Computed values

| compound | space group | system | theory | remark | result |
|---|---|---|---|---|---|
| Ca2AgIn | P4/mmm | - | DFT-HSE06 | doubtful | mean Fermi velocity 6.194 10⁵ m/s |
| CdNbPt2 | P4/mmm | - | DFT (LDA) | doubtful | mean Fermi velocity 6.425 10⁵ m/s |
| Nb2MoZn | P4/mmm | - | DFT-PBEsol | doubtful | mean Fermi velocity 4.022 10⁵ m/s |
| NiAs-type ScTe | - | +3% uniaxial strain along [11-20] | optB86b-vdW | doubtful | mean Fermi velocity 2.633 10⁵ m/s |
| RhIn | P63/mmc | on the lattice of PdIn | DFT (LDA) | doubtful | mean Fermi velocity 2.446 10⁵ m/s |
| ZrInAl2 | P4/mmm | - | LAK | doubtful | mean Fermi velocity 6.616 10⁵ m/s |
| TaMoW2 | Fm-3m | - | optB88-vdW | - | mean Fermi velocity 7.628 10⁵ m/s; shear modulus (Hill average) 110.4 GPa; Young's modulus (Hill average) 291.1 GPa; elastic constant C11 437.3 GPa; elastic constant C12 182.3 GPa; elastic constant C44 100.3 GPa |
| CaCu2Sn | R-3m | on the lattice of CaPd2Sn | r²SCAN+rVV10 | doubtful | mean Fermi velocity 8.342 10⁵ m/s |
| MgSc2Ir | P4/mmm | on the lattice of MgSc2Ni | DFT-HSE06 | doubtful | mean Fermi velocity 4.403 10⁵ m/s |
| ordered Mg0.5Zn0.5Pt | P4/mmm | - | DFT-PBEsol | doubtful | mean Fermi velocity 8.231 10⁵ m/s |
| TiRhPtAu | Pmmm | - | DFT-PBEsol | - | mean Fermi velocity 2.545 10⁵ m/s; shear modulus (Hill average) 113.2 GPa; Young's modulus (Hill average) 293.1 GPa; Poisson's ratio (Hill average) 0.295; longitudinal speed of sound in a polycrystal 5.071 km/s; transverse speed of sound in a polycrystal 2.736 km/s |
| RhPd3 | I4/mmm | - | DFT-PBEsol | - | mean Fermi velocity 2.682 10⁵ m/s; spin polarisation near the Fermi level 3.11 %; resistivity times mean free path, ρλ (mean over directions) 5.102 10⁻¹⁶ Ω m²; resistivity times mean free path, ρλ (in the basal plane) 4.764 10⁻¹⁶ Ω m²; resistivity times mean free path, ρλ (along c) 5.947 10⁻¹⁶ Ω m² |